First-principles data

ordered Hg$_{0.75}$Zn$_{0.25}$S$_{0.25}$Te$_{0.75}$ in R3m was studied in DFT (PBEsol), where its ΔH$_{f}$ equals -0.18 eV per atom.

Within DFT (r2SCAN), Ba2MnNbO6 in Fm-3m (spins ferromagnetic) is found to have a ΔH$_{f}$ of -2.99 eV per atom.

Cs3Rb3Bi2 in P3m1 was studied in DFT (LDA) (remark: doubtful: it includes the strain energy of another functional's geometry), where its ΔH$_{f}$ equals -0.41 eV per atom.

Within DFT (r2SCAN), RuCoCuAl in P4mm is found to have a ΔH$_{f}$ of -0.09 eV per atom.

Fe8Co3Pt2Ni3 in Amm2 was studied in SevenNet-0 (machine-learned potential), where its ΔH$_{f}$ equals -0.08 eV per atom.

AlGa$_{3}$NP$_{3}$ in R3m was studied in DFT (PBEsol), where its ΔH$_{f}$ equals -0.31 eV per atom.

As$_{3}$LiO$_{8}$ in C2/m was studied in RPA@r2SCAN, where its ΔH$_{f}$ equals -1.48 eV per atom.

FeCo3 in P63/mmc was studied in PET-OMat-S (machine-learned potential), where its ΔH$_{f}$ equals 0.02 eV per atom.